Computed values

[PET-OMAD-S+D3(BJ) (machine-learned potential)] monoclinic Zn3S2Se [Cm, No. 8], neutral sulfur-on-selenium antisite defect, in-plane biaxial strain of +1.2%, (11-20) orientation (pseudocubic {110}), 24-atom simulation cell, elemental phases as reference: E_form = -0.4 eV
[PBE] Cs2Rb2WSeO6 [P3] (remark: doubtful: it includes the strain energy of another functional's geometry): energy relative to the composition-weighted average of Cs4WSeO6 and Rb4WSeO6 in their P3 forms = 5.978 meV per atom
[SevenNet-l3i5 (machine-learned potential)] monoclinic ordered Sc0.5Al0.25In0.25N [Cm, No. 8]: incompressibility = 200 GPa
[r2SCANh] orthorhombic MnCoF4 [Cmmm, No. 65], (100)-oriented surface, 10.1 Å thin film (remark: not the ground state): CBM depth below vacuum = 4.2 eV
[HSE06] trigonal SiGe5C6 [P31m, No. 157], (10-10)-oriented surface, 14.3 Å thin film: calculated Eg^dir = 1.218 eV
[r2SCAN] Al [Fm-3m], (110) surface, 5.7 Å film (remark: doubtful): mean density of states in a window of roughly ±0.2 eV centred on EF = 0.263 states/eV per atom
[rev-vdW-DF2] Ti2CuAl [Pmmm], (110) surface, 9.2 Å film: mean density of states in a window of roughly ±0.2 eV centred on EF = 1.129 states/eV per atom
[PBEsol] h-ScN [P63/mmc], (11-20) surface, 9.2 Å film: CBM depth below vacuum = 2.3 eV
[PBEsol] rhombohedral YInScAlO6 [R3, No. 146]: me* = 0.44 m_e
[PET-OMat-S (machine-learned potential)] W3MoO12 [Cm]: incompressibility = 178 GPa
[WC] TiAl3-type NbGa3, (100)-oriented surface, 3.8 Å thin film: mean density of states in a window of roughly ±0.2 eV centred on EF = 0.788 states/eV per atom
[r2SCAN] beta-pyrochlore CsOs2O6, neutral native cesium interstitial, 36-atom supercell, referenced to the pure elements (remark: doubtful: it includes the strain energy of another functional's geometry): E_form = 0.5 eV
[r2SCAN] Cu2TlS2 [I4/mmm], (101) surface, 10.7 Å film: electron work function = 5.4 eV
[PET-OMAD-S (machine-learned potential)] InGaAlAs3 [Imm2], (100) surface, 8.2 Å film: surface energy per unit area = 0.6 J/m2
[PBEsol] tetragonal ordered Sc0.6Al0.4N [I4/mmm, No. 139], oxygen on the nitrogen site (next to 4 Al and 2 Sc), with 10% oxygen: unit cell dimension a = 3.082 Å, c-axis lattice parameter = 21.48 Å, ⟨d⟩ from the doped site to its 6 NNs = 2.183 Å, change in cell volume per atom = -0.056 %
[PBE] CdZn4S5 [R3m] (remark: doubtful: it includes the strain energy of another functional's geometry): formation energy per atom = -0.7 eV per atom
[PET-OMat-S (machine-learned potential)] orthorhombic Si5C3Ge2 [Imm2, No. 44]: incompressibility = 130 GPa
[PBE] tetragonal TeO2 [P43212, No. 96], (101)-oriented surface, 8.1 Å thin film (remark: doubtful: it includes the strain energy of another functional's geometry): surface energy per unit area = 0.2 J/m2
[PET-OMAD-S (machine-learned potential)] SrZn4Cu [Cmmm]: volume per atom = 17 Å³/atom
[PET-OMat-S (machine-learned potential)] cubic Li2AuCd [Fm-3m, No. 225], neutral gold-on-lithium antisite defect, 32-atom supercell, referenced to the pure elements: E_form = 0.2 eV
[HSE06] brookite TiO2 [Pbca, No. 61], (010)-oriented surface, 13.8 Å thin film: calculated VBM–CBM gap = 3.9 eV; vs experiment: bulk TiO2 (brookite, Pbca): band gap 3.0 eV
[r2SCAN] R8 Si [R-3], As substituting for Si (site 1 of 2), 1 in 32: unit cell dimension a = 9.428 Å, c-axis lattice parameter = 5.678 Å, ⟨d⟩ from the doped site to its 4 NNs = 2.450 Å, change in cell volume per atom = 0.561 %
[PBEsol] zinc blende GeC [F-43m, No. 216]: Hill-averaged Poisson ratio = 0.178, longitudinal sound velocity vl (polycrystalline) = 8.115 km s⁻¹, isotropic aggregate VS = 5.080 km s⁻¹, θD from elastic constants = 730.1 K
[vdW-DF-cx] matlockite-type BaFCl [P4/nmm], (100) surface, 11.1 Å film: calculated Eg^dir = 5.560 eV